With PBEsol, we obtain for the (010) surface plane of monoclinic Cu2Na2S4Zr (C2/m) (film 3.7 angstroms in thickness) an electron affinity (EA) of 2.94 eV.
Calculations on the (11-20) surface plane of rhombohedral ordered Sn0.25Ge0.75Se0.75Te0.25 (R3m) (film 6.1 angstroms in thickness) with PBEsol yield a theoretical smallest valence-to-conduction band gap at the same k-point of 0.645 eV.
With r²SCAN, we obtain for monoclinic AlAsIn5P5 (Pm) a unit-cell parameter a of 7.182 Å, a cell parameter along the b axis of 4.146 Å and a unit cell dimension c of 10.16 Å.
With PBEsol, we obtain for the (010) surface plane of orthorhombic AlCo6Ga5 (Cmmm) (film 12.0 angstroms in thickness) a density of states within about 0.2 eV of the Fermi energy of 0.547 states/eV per atom.
Calculations on neutral Mo(Ta) (next to 4 Se and 2 Te) in monoclinic ordered TaMoSe3.5Te0.5 (Pm) (24-atom cell, chemical potentials of the pure elements) with SG4 (remark: doubtful: it includes the strain energy of another functional's geometry) yield an E_f of 0.23 eV.
Calculations on SeS2 (P1) with rVV10 yield a unit-cell parameter a of 4.391 Å, a cell parameter along the b axis of 6.306 Å and a unit cell dimension c of 6.336 Å.
Calculations on the (0001) surface plane of hexagonal H3Tm (P6_3/mmc) (film 12.8 angstroms in thickness) with HSE06 (remark: doubtful: it includes the strain energy of another functional's geometry) yield a surface energy γ of 0.59 J/m^2.
Calculations on a film, in (100) orientation, of LaNi2PSn (thickness: approx. 11 Å, indexing: ordered cell, substitution: Y for outermost La) with WC yield a density of states within about 0.2 eV of the Fermi energy of 0.699 states/eV per atom.